DFT results

- YGe₂ (yttrium germanide) (P6/mmm, no. 191): DFT (PBEsol) calculated density 6.196 g/cc, nearest-neighbor distance averaged over all atoms 2.725 Å, cell parameter a 4.345 Å, unit-cell edge length c 3.839 Å, average Ge-site bond length (3 nearest neighbors) 2.508 Å [experiment: a = 3.935, c = 4.139 Å (AlB2 type)]